First-principles data

* α-Al2O3 (space group R-3c), Hf on Al's site next to Hf on Al's site, charge 0, spin 1, about Ci symmetry: DD-PBE0 on HSE06 geometries (remark: the ground state is unsure) N↑ − N↓ summed over all Al atoms 0.05 electrons, N↑ − N↓ summed over all Hf atoms 1.38 electrons, N↑ − N↓ summed over all O atoms 0.56 electrons